DFT results

trigonal Nb₃Ru₂Mo₄ (space group P3̄m1) by PBEsol => average volume per atom 16 A^3/atom
tetragonal ordered Mg₂Sn₀.₅Si₀.₅O₄ (space group I4̄) by r2SCAN => average volume per atom 12 A^3/atom
orthorhombic Ru₂CdAl₃ (space group Cmmm) by r2SCAN-L => computed bandgap 0.0 eV
tetragonal Mg₂LaPtGa (space group I4mm) by HSE06 (remark: doubtful: it includes the strain energy of another functional's geometry) => formation energy -0.7 eV atom⁻¹